First-principles data

Q: What does r2SCAN on r2SCAN+rVV10 geometries give for a surface O atom (bonded to Si, and to Si of the adsorbate; 0.1 Å above the adsorbate-free surface's top heavy atom) beside the adsorbed product of the step O-H* + Si2Cl6 → O-Si(SiCl3)Cl2* + HCl (SiCl3 = trichlorosilyl) on α-cristobalite SiO2(101) with 4.9 single silanols per nm² (coverage 0.61 per nm²) (remark: the product may have lower forms)?
A: The ground-state q_Bader(O) is -1.61 e and the Bader atomic charge q(O) in the core-hole final state, hole charge counted is -0.91 e.

Q: What does a mean-field microkinetic model on r2SCAN+rVV10//rev-vdW-DF2 (worse than guessing on published processes) give for AB-type thermal ALD of Rh on Rh(111) (A = Rh(CO)2(EtCp), B = O₃) (doses: 10 Pa for 2 s then 100 Pa for 10 s, with 5 s purges) (remark: this model missed its lab check; the model has no sink for the precursor's carbon, so any that stays limits growth; no sign that the precursor is stable; the slab's lower magnetic state isn't used)?
A: The highest temperature of the ALD window, scanned from 50 to 400 °C is 400 °C.

Task: estimate the ωB97M-V//r2SCAN+rVV10 result for trisilylamine adsorbed on bare rutile SnO2(110) (coverage 0.78 per nm², intact) (remark: not checked against measurements; depends on the slab's thickness; at best metastable, as a reacted form is lower in r2SCAN+rVV10).
Answer: adsorption energy (negative if bound) -1.86 eV

Task: estimate the r2SCAN result for Pb-substituted polar orthorhombic HfO₂ with Pb on 6.25% of cation sites and 3.12% of the O sites vacant to compensate it (zero pressure, single Hf₃₀Pb₂O₆₂ SQS realization, lowest switching path found with all atoms free to move independently, 32 f.u.) (remark: not checked against measurements).
Answer: polarization switching barrier 35.9 meV per formula unit

Q: What does HSE06 (partly with r2SCAN force constants) + T-matrix and Boltzmann transport give for cobalt substituting for gallium (Co_Ga) in GaN (gallium nitride) (300 K, defect conc. 1E20/cm3, q = -1, 3 unpaired e⁻, relaxation-time approx., excl. free-carrier scattering) (remark: the same calculation in r2SCAN missed its lab check on dopants that give free carriers; the defect's scattering is probably a little low; leaves out scattering by the defect's spin or reorientation)?
A: The phonon frequency at 50% cumulative lattice thermal conductivity is 2.8 THz and the cutoff phonon mean free path for 50% accumulation of κ_lat is 540 nm.

Task: estimate the ωB97X-D3(BJ) result for the reactant complex for gas-phase oxidative addition of HCl to CuI to give CuHClI (S = 0).
Answer: relative entropy at 298 K and 1 bar (vs. separated reactants) -113.5 J/(mol K) and overall charge on the first reactant's atoms by Hirshfeld (stockholder) partitioning -0.20 e

Q: What does scalar-relativistic r2SCAN give for an isolated neutral Mg–Xe atom pair (lowest-energy spin-unrestricted solution found)?
A: The expectation value of S² at a separation of 3 Å is 0.00, the expectation value of S² at a separation of 3.25 Å is 0.00, the expectation value of S² at a separation of 3.5 Å is 0.00, the expectation value of S² at a separation of 3.75 Å is 0.00 and the expectation value of S² at a separation of 4 Å is 0.00.

Task: estimate the ωB97M-V//PBE0-D3(BJ) result for the gas-phase reaction Ti(NEtMe)4 + H2O → Ti(NEtMe)3(OH) + HNEtMe (remark: not checked against measurements; the barrier from the reactants' complex may be much higher).
Answer: one-step enthalpic barrier at 298 K, measured from the isolated reactants 2.2 kJ/mol, ΔG‡ (298 K, 1 bar), one step, relative to separated reactants 58 kJ/mol, ΔG‡ (500 K, 1 bar), one step, relative to separated reactants 94 kJ/mol and ΔG‡ (700 K, 1 bar), one step, relative to separated reactants 128 kJ/mol

Q: What does HSE06 give for Cu_Mo in free-standing monolayer 2H-MoSe₂ (remark: the spin is unsure; may be a broken-symmetry spin state; such sites, shapes and spins missed their lab check)?
A: The N_↑ − N_↓ (q = -2) is 1 μB.

Task: estimate the r2SCAN result for an In atom (neighbours O at 2.07, 2.10, 2.12, 2.21, 2.30 and 2.33 Å; nearest metal Zn at 2.97 Å) in amorphous In-Ga-Zn oxide (In:Ga:Zn = 1:1:4) (defect-free, quenched sample 4) (remark: not checked against measurements; a learned potential made the glass).
Answer: initial-state ΔBE(In 1s) vs. the In mean in the defect-free film -0.09 eV

Task: estimate the r2SCAN on PBEsol geometries result for randomly distributed Al vacancies in TiAl intermetallic (P4/mmm) (11.8 defects per 100 lattice sites, i.e. 24% of the Al sublattice) (remark: the lattice partly rebuilt itself on relaxing; a cell changed shape, which a film might not allow).
Answer: approximate Ti share of the projected DOS at the Fermi level 98 % and approximate Al share of the projected DOS at the Fermi level 2 %

Q: What does harmonic transition-state theory on optB88-vdW//rev-vdW-DF2 give for dissociation of adsorbed SiBrCl₃ into SiCl₃* and Br* on Si-terminated C54 TiSi₂(111) (remark: the same calculation in rev-vdW-DF2 missed its lab check on barriers)?
A: The log10 of the rate constant of the forward reaction in s⁻¹ at 200 °C is 7.4, the log10 of the rate constant of the forward reaction in s⁻¹ at 300 °C is 8.3, the log10 of the rate constant of the forward reaction in s⁻¹ at 400 °C is 8.9, the log₁₀(k_−1/s⁻¹), reverse step, per site with θ = 1 for each reacting adsorbate, T = 300 °C is 0.6 and the log10 of the fraction of gas-phase collisions with the surface that lead to reaction at 300 °C is -4.0.

Q: What does HSE06 give for an O vacancy in a stack of amorphous HfO₂ sandwiched between W(110) electrodes, with an excess of 6.2 O per nm² (interface 2, a-HfO₂ side, 3.6 Å from the electrode's surface plane, site bonded to 4 Hf, 8.8×10¹³ /cm²) (remark: one site in one model; not checked against measurements)?
A: The E_f at the electrode's E_F (O₂ molecule reference) is 6.23 eV, the ΔE(O at this site → O interstitial inside the metal electrode), negative if downhill is 6.81 eV and the energy to move O from this site to the nearer interface (negative if favorable) is 2.23 eV.

Task: estimate the r2SCAN on r2SCAN+rVV10 geometries result for a surface Ru atom (bonded to O and 9 Ru, and to 2 O of the adsorbate; 1.0 Å below the adsorbate-free surface's top heavy atom) beside reacted RuO4 (split into O2Ru (on Ru) and 2 × O (on Ru)) on O(2×2)/Ru(0001) surface with hcp-site O at 1/4 ML coverage (at a coverage of 0.99/nm²) (remark: other products may be lower).
Answer: ground-state q_Bader(Ru) 0.63 e and Bader atomic charge q(Ru) in the core-hole final state, hole charge counted 0.28 e

Q: What does ωB97X-D3(BJ) give for gaseous LuMe2⁻ (singlet, anion of: dimethyllutetium)?
A: The zero-point energy E_ZP is 1.754 eV.

Q: What does r2SCAN+rVV10//rev-vdW-DF2 give for the reaction Ir(CO)* → Ir* + CO* on Ir(211) (remark: the same calculation in rev-vdW-DF2 missed its lab check)?
A: The activation energy (E_a) relative to the adsorbed reactant state is 0.46 eV.

Q: What does LAK on r2SCAN geometries give for a Ga atom (bonded to 4 O; 3.98 Å from the defect) at an O vacancy holding one H (charge -1; as H on metal; the missing O was bonded to 1 Ga and 3 Zn; nearest metals Zn at 2.0 Å, Ga at 2.2 Å, Zn at 2.5 Å, Zn at 2.5 Å and Zn at 2.7 Å) in low-density non-crystalline InGaZnO₄ (mass density 5.53 g/cm³) (remark: such values missed their lab check; a learned potential made the glass; it may ionize in a larger cell; metals trap two of the electrons, and in HSE06 such forms are almost never as stable as charge +1)?
A: The NQCC C_Q for Ga-71 is 24.4 MHz.

Q: What does r2SCAN with half a core hole give for an O atom (neighbours Zn at 1.93 Å (which has 5 O), Zn at 1.98 Å (4 O), Zn at 2.01 Å (4 O), In at 2.25 Å (6 O)) in amorphous oxide of In and Zn in the atomic ratio 1:1 (non-defective cell, melt-quench realization 3, spectrum broadened by 1 eV, photon energies calibrated using the experimental ZnO peak) (remark: not checked against measurements; a learned potential made the glass)?
A: The O K-edge absorption intensity at the top of peak 1 of 3 (as a cross section) is 0.97 Mb, the absolute height of the 2nd of 3 peaks in the oxygen K-edge absorption spectrum is 1.24 Mb and the peak absorption cross section σ_peak at the oxygen K edge (3rd peak out of 3) is 0.48 Mb.

Task: estimate the ωB97M-V without VV10//ωB97X-D3(BJ) result for gaseous Mo(iPrCp)H (name: hydrido(isopropylcyclopentadienyl)molybdenum) (remark: a ground state's spin is unsure).
Answer: μ 3.11 D

Q: What does LAK give for BaRu₂Ge₂ (barium ruthenium germanide) (Fddd) (structure optimized with r2SCAN, axes chosen so that c > b > a)?
A: The ballistic-limit conductance per cross-sectional area, current crossing the (111) plane is 0.135 ×10¹⁵ S/m².

Task: estimate the CCSD(T)//ωB97X-D3(BJ) result for gaseous AlHF2 (name: difluorohydridoaluminium) (remark: not checked against measurements).
Answer: adiabatic electron affinity 0.49 eV and vertical detachment energy (VDE) of the anion 1.47 eV

Task: estimate the ωB97M-V//ωB97X-D3(BJ) result for the gas-phase dissociation GaBr3(PMe3)⁺ → GaBr2(PMe3) + Br⁺ (remark: not checked against measurements).
Answer: dissociation energy at 0 K 6.51 eV

Q: What does transition-state theory on rev-vdW-DF2//r2SCAN+rVV10 (no better than guessing on published processes) give for the initial uptake of tricarbonyl(trimethylenemethane)ruthenium after the inhibitor 3-hexyne (100 Pa; a full layer wherever it stays) on amorphous MoO3 with 4.1 OH per nm² (a model of molybdenum's native oxide) versus amorphous SiO2 with 4.1 OH per nm² (precursor at 10 Pa) (remark: this method missed its lab check on sticking probabilities; first steps on ideal surfaces, not a film's selectivity; one patch of a glass that a learned potential made; the reference surface relaxed to a lower form; the slab has a lower form; this approach missed its lab check on selectivity; uptake on oxidised Mo is rough)?
A: The log10(rate on oxidised Mo / rate on SiO₂) at 150 °C is 1.9.

Task: estimate the r2SCAN+rVV10 result for polar orthorhombic (Pca21) ZrO₂ with Ce on 6.25% of the cation sites ((001) thin film, in-plane biaxial strain 0%, one Zr₃₀Ce₂O₆₄ quasirandom supercell, homogeneous ferroelectric switching along the Pbcm path in which O²⁻ penetrates the cation planes) (remark: not checked against measurements).
Answer: polarization switching barrier 132.0 meV per formula unit, relative energy of the reversed state (initial state = 0, dopants not redistributed) -0.1 meV per formula unit and spontaneous polarization P_s (half the switched charge along c) 68.3 μC cm⁻²

Task: estimate the r2SCAN result for a Ga atom (bonded to 5 O; to 4 O without the defect; 3.51 Å from the defect) at an O vacancy holding one H (charge -1; as H on metal; the missing O was bonded to 2 In and 2 Ga; nearest metals Ga at 1.9 Å, Ga at 2.4 Å, In at 2.5 Å, In at 2.6 Å and In at 2.7 Å) in amorphous oxide of In and Ga in the atomic ratio 1:2 (remark: not checked against measurements; a learned potential made the glass; metals trap two of the electrons, and in HSE06 such forms are almost never as stable as charge +1; without the cell's charged background, about 0.2 eV higher per unit of positive charge; with the core hole its sign may differ).
Answer: initial-state ΔBE(Ga 1s) vs. the Ga mean in the defect-free film -0.11 eV and ΔE_B(Ga 1s, initial state) with respect to the same site in the defect-free cell -0.15 eV

Q: What does r2SCAN on HSE06 geometries give for a pair made of carbon substituting for oxygen and interstitial hydrogen (C_O–Hᵢ) in monoclinic O₂Zr (charge 0, spin 1/2, on the O site with 3 Zr at a mean 2.09 Å, about C1 symmetry, nucleus: Zr with 6 O at 2.10 to 2.24 Å, 1 C at 2.21 Å and 1 H at 2.25 Å, 2.21 Å from the atom with the most spin) (remark: this charge is never the stable one; the sign means little, as η is near 1)?
A: The ⁹¹Zr nuclear quadrupole coupling constant (NQCC) is 18.4 MHz.

Q: What does r2SCAN give for Cl_i in a-In-Zn-O (In:Zn = 1:3) (charge -1, as a chloride ion, with Cl bonded to Zn at 2.26 Å, Zn at 2.62 Å, Zn at 2.79 Å, In at 2.83 Å) (remark: a learned potential made the glass)?
A: The highest harmonic frequency from a partial Hessian of the defect atoms only is 293 cm^-1 and the net Bader charge of that chlorine atom is -0.68 e.

Q: What does LAK on r2SCAN geometries give for a Zn atom (bonded to 5 O; to 4 O without the defect; 3.55 Å from the defect) at interstitial H (charge -1; as H on metal; nearest metals Ga at 1.6 Å, Zn at 2.1 Å, In at 3.1 Å, Zn at 3.2 Å and In at 3.3 Å) in amorphous In-Ga-Zn oxide (In:Ga:Zn = 3:1:2) (remark: such values missed their lab check; a learned potential made the glass; usually not the lowest form at this charge; includes a lasting rearrangement of the glass; the sign means little, as η is near 1)?
A: The ⁶⁷Zn NMR quadrupolar coupling parameter C_Q is 18.7 MHz.

Q: What does B3LYP-D4/C-PCM give for the third TS of the aqueous GeCl(OH)₂-OGeH₃ + H₃PO₄ reaction (Ge-O bond-breaking pathway, cluster model of GeO₂) (3 further explicit waters, etchant at 1 mol/L, associative path; at this point: Ge-O breaks)?
A: The distance between the central Ge and the leaving O is 2.870 Å and the imaginary frequency (absolute value) is 62 cm^-1.

Task: estimate the r2SCAN result for Zn migration by the vacancy mechanism in NiAl (Pm-3m) (on Ni's site, paired with a vacancy of Ni) (remark: not checked against measurements; an upper bound; activation energies built on it missed their lab check).
Answer: 3D migration barrier 2.87 eV and highest saddle-point energy for solute jumps, relative to the most stable solute–vacancy pair 1.45 eV

Q: What does LC-ωPBE-D3(BJ)/SMD//B3LYP-D4 give for the aqueous cleavage of the Sn-O bond of Sn(CH3)(OH)2-OSn(OH)2CH3 (a cluster model of a tin-oxo resist) by Cl⁻ (3 extra explicit H2O, [etchant] = 1 M, incoming ligand coordinates to the metal first) (remark: this method missed its lab check; the metal has fewer neighbors than in many solids, so may react far more easily than its film; the metal may hold too few waters; ωB97M-V's barriers on metals are below measured ones; forms with a further bridge, which can be much lower, were left out)?
A: The activation free energy at 25 °C (largest rise from the reactants or any earlier minimum) is 31.4 kJ/mol and the per-bond log10 TST rate (rate in s⁻¹) for 1 M etchant at T = 25 °C is 7.3.

Q: What does r2SCAN + Boltzmann transport with a constant mean free path give for Lu₅Ge₃ (lutetium germanide) (P6₃/mcm) (crystal structure from r2SCAN) (remark: not checked against measurements)?
A: The transverse orbital magnetoresistance ratio averaged over three axes for field times mean free path of 100 T nm is 1.9 %, the transverse orbital magnetoresistance ratio averaged over three axes for field times mean free path of 1000 T nm is 42 %, the longitudinal Lorentz-force magnetoresistance Δρ/ρ_0 (three-axis mean, B × mean free path = 100 T nm) is 0.77 % and the longitudinal Lorentz-force magnetoresistance Δρ/ρ_0 (three-axis mean, B × mean free path = 1000 T nm) is 14 %.